barium lead bromide (Ba4PbBr3) [I4/mmm]
functional: r²SCAN+rVV10
Ba–Pb nearest-neighbor distance: 3.37 angstrom
Ba–Br nearest-neighbor distance: 3.38 angstrom

Sc3IrPd2Sn3 intermetallic [P-62m]
functional: DFT-r2SCAN
Ir–Sn nearest-neighbor distance: 2.72 angstrom
Pd–Sn nearest-neighbor distance: 2.75 angstrom
Sc–Ir nearest-neighbor distance: 2.90 angstrom

Ti5In2Ga [I4/mmm]
functional: DFT-r2SCAN
Ti–Ga nearest-neighbor distance: 2.85 angstrom
Ti–Ti nearest-neighbor distance: 2.85 angstrom
In–In nearest-neighbor distance: 2.89 angstrom

TaZn16 [Cmcm]
functional: DFT-r2SCAN
Zn–Zn nearest-neighbor distance: 2.47 angstrom
Ta–Zn nearest-neighbor distance: 2.74 angstrom

SrCu2Al9 intermetallic [I4_1/amd]
functional: DFT-r2SCAN
Cu–Al nearest-neighbor distance: 2.59 angstrom
Sr–Al nearest-neighbor distance: 3.37 angstrom

platinum rhodium telluride (Pt2RhTe6) [C2/m]
functional: r²SCAN+rVV10
Rh–Te nearest-neighbor distance: 2.64 angstrom
Pt–Te nearest-neighbor distance: 2.68 angstrom

C15H14ClN5O4 [C2/c]
functional: r²SCAN+rVV10
H–N nearest-neighbor distance: 1.02 angstrom
C–H nearest-neighbor distance: 1.08 angstrom
C–N nearest-neighbor distance: 1.33 angstrom
O–Cl nearest-neighbor distance: 1.44 angstrom

Ba3AgGa intermetallic [C2/m]
functional: DFT-r2SCAN
Ga–Ga nearest-neighbor distance: 2.61 angstrom
Ag–Ag nearest-neighbor distance: 2.99 angstrom
Ba–Ga nearest-neighbor distance: 3.37 angstrom
Ba–Ag nearest-neighbor distance: 3.41 angstrom

BaPdZn intermetallic [P-6m2]
functional: DFT-r2SCAN
Pd–Zn nearest-neighbor distance: 2.58 angstrom
Ba–Pd nearest-neighbor distance: 3.46 angstrom

barium silver fluoride (BaAgF5) [C2/c]
functional: DFT-r2SCAN
Ag–F nearest-neighbor distance: 1.93 angstrom
Ba–F nearest-neighbor distance: 2.67 angstrom

SrCaZnSbP [Cmc21]
functional: r²SCAN+rVV10
Zn–P nearest-neighbor distance: 2.32 angstrom
Zn–Sb nearest-neighbor distance: 2.60 angstrom
Ca–P nearest-neighbor distance: 2.96 angstrom
Sr–P nearest-neighbor distance: 3.10 angstrom

Sc3FeAu2 [P4/mmm]
functional: DFT-r2SCAN
Sc–Fe nearest-neighbor distance: 2.80 angstrom
Sc–Au nearest-neighbor distance: 2.91 angstrom